Simulation summary

Calculations on EuCaGeAs2 (Cm) with MACE-MPA-0 (machine-learned potential) yield a shear modulus (Hill average) of 22.02 GPa, a Young's modulus (Hill average) of 56.96 GPa, a highest zone-centre vibration of the computed cell of 207.8 cm⁻¹, an energy of mixing from Ca2GeAs2 and Eu2GeAs2 in the Cmc21 structure of 5.502 meV/atom, a Poisson's ratio (Hill average) of 0.293 and a longitudinal speed of sound in a polycrystal of 3.715 km/s.